Calculated properties

With HSE06 on r2SCAN+rVV10 geometries, we obtain for anatase-phase TiO2 in which silicon replaces 1 of the titanium atoms in 8 formula units (Cm-symmetry film with +2% equibiaxial strain in the (101) plane) (remark: not checked against measurements) a calculated band-gap energy of 3.39 eV.
With r2SCAN+rVV10//rev-vdW-DF2, we obtain for the CH2C adsorbate on the Ni/Si-terminated NiSi(111) facet (remark: the same calculation in rev-vdW-DF2 missed its lab check) a reaction energy of formation from gaseous CH4 and gaseous H2 of 1.94 eV.
Calculations on the reaction HfCp(OMe)3 → Hf(C5H5)(OMe)2* + OMe* (HfCp(OMe)3 = (cyclopentadienyl)trimethoxohafnium) at a full inhibitor layer of butanethiol (bound by BuSH → C4H9S* + ½ H2; 5.7 per nm²), less one molecule per cell, on clean (0001) facet of Ru (supercell area of 1.57 nm²) with rev-vdW-DF2//r2SCAN+rVV10 (remark: not checked against measurements; from a constrained structure, not a true saddle) yield a transition-state energy relative to the separated reactants of 3.17 eV, an activation energy from the adsorbed state of 3.71 eV and a ΔE‡ shift of the TS level by the inhibitor (inhibited − uninhibited, best site on each) of 5.02 eV.
With rev-vdW-DF2, we obtain for the Al(CH3)3I adsorbate on the Al/Sc-terminated Al3Sc(111) facet (remark: an adsorbate has partly split) a minimum adsorbate–surface C–Sc distance of 2.78 Å, a minimum adsorbate–surface I–Sc distance of 2.97 Å, a minimum adsorbate–surface I–Al distance of 3.10 Å, a longest Al–C bond in the adsorbed species of 2.01 Å and an Al–I bond distance in the adsorbate of 3.10 Å.
With RPBE, we obtain for θ-CuAl2 with P substituted on Cu sites at the (112)[1-10] symmetric tilt grain boundary (area per solute atom of 0.83 nm²) (remark: not checked against measurements) a minimum segregation energy over all sites, relative to a substitutional site in bulk CuAl2 (negative if bound) of -0.11 eV.
With harmonic transition-state theory on optB88-vdW//rev-vdW-DF2, we obtain for dissociation of adsorbed SiHCl into adsorbed SiH and an adsorbed Cl atom on Si-terminated IrSi(011) (axes b < a < c) (remark: the same calculation in rev-vdW-DF2 missed its lab check on barriers; no saddle, as the path falls straight to the products) a log10(k1/s⁻¹), forward step, T = 200 °C of 8.7, a log10(k1/s⁻¹), forward step, T = 300 °C of 9.4, a log10(k1/s⁻¹), forward step, T = 400 °C of 9.9 and a common logarithm of the rate constant of the back reaction in s⁻¹ per site, at 300 °C and unit coverages of 9.5.
Calculations on Hf(NMe2)4 adsorbed on chlorinated rutile TiO2(110), with 2.6 terminal Cl and 2.6 bridging Cl per nm² (intact molecule, surface coverage 0.87 nm^-2) with rev-vdW-DF2//r2SCAN+rVV10 (remark: not checked against measurements; partly dissociated, with a bond stretched by over 18%; the gap nearly closes, so it's sensitive to the cell and method; depends on the slab's thickness; at best metastable, as a reacted form is lower in r2SCAN+rVV10) yield an Ead (negative values indicate attraction to the surface) of -1.09 eV.
Calculations on an O atom (bonded to 1 In and 3 Zn; 3.30 Å from the defect) at interstitial H (charge +1; as a hydroxyl; nearest metals Zn at 2.3 Å, In at 2.6 Å, In at 2.8 Å, In at 2.9 Å and Zn at 3.2 Å) in indium zinc oxide (amorphous, 1 In per 2 Zn) with HSE06 on r2SCAN geometries (remark: such values missed their lab check; a learned potential made the glass) yield a nuclear quadrupole coupling constant C_Q of ¹⁷O of 2.16 MHz.
With r2SCAN on r2SCAN+rVV10 geometries, we obtain for a t-Hf0.5Zr0.5O2 (001) slab in vacuum (P42/nmc, 6 cation layers) (indexed on a 3.6 × 3.6 × 5.2 Å cell, Hf and Zr in alternate planes, with 1 × (3 O replaced by 2 N) on each face per 26 Å² cell) (remark: not checked against measurements; the film left that phase as it relaxed, and what it became depends on the search) a surface excess energy per unit area, averaged over the top and bottom surfaces and referenced to the crystal and free NH3 and H2O at 0 K of 4.708 J m-2, a total energy referenced to the monoclinic (P21/c) bulk crystal and isolated NH3 and H2O at T = 0 K of 1369.0 meV per cation, a substitution energy relative to the bare film per 3 O replaced with 2 N, with NH3 as reactant and H2O as product (negative if favourable) of 5.249 eV and a magnitude of the vacuum-level offset between the two faces of 0.00 eV.
With r2SCAN meta-GGA, we obtain for tetragonal (P42/nmc) HfO2 with N on 6.25% of the anion sites and compensating vacancies on 3.12% of the O sites (stress-free, Hf32O58N4 cell) (remark: the same calculation in r2SCAN+rVV10 missed its lab check; the tetragonal cell is distorted, and is tetragonal only on average) an average clamped static dielectric constant of 31.4, a minimum principal value of the static relative permittivity tensor at fixed strain of 20.6, an intermediate principal static dielectric constant at constant strain of 35.8 and a highest principal static relative permittivity at constant strain of 37.9.
Calculations on Cu_6/θ-TaN(0001) with 1 ML NH occupying the next N sites (best structure from the search, no reaction with the substrate) with RPBE (remark: the same calculation in r2SCAN+rVV10 missed its lab check; a lower flat form between the capping groups may have been missed; an idealized termination) yield a per-atom dissociation energy of the supported cluster into isolated adatoms of 0.88 eV, an energy required to detach a single atom from the cluster onto the bare surface as an isolated adatom of 0.85 eV, a ΔE per atom relative to bulk metal of 1.33 eV, an average energy per atom needed to remove all atoms of the cluster from the surface to vacuum as free atoms of 1.71 eV, a fragmentation energy, N → 4 + 2 atoms, both fragments adsorbed of 1.94 eV and a fragmentation energy, N → 3 + 3 atoms, both fragments adsorbed of 1.10 eV.
Calculations on the first intermediate in the aqueous cleavage of the Zr-O bond of ZrF3-OZr(OH)3 (a cluster model of ZrO2) by HF2⁻ (3 further explicit waters, etchant at 1 mol/L, a path on which the metal first binds the new group; at this point: with the bond whole and a new group other than water on the metal) with ωB97M-V/SMD//B3LYP-D4 yield a Zr(central)–O(leaving) Wiberg index of 0.76, an IAO partial charge of the central Zr of 1.83 e and a net atomic charge of the leaving O from IAO population analysis of -0.83 e.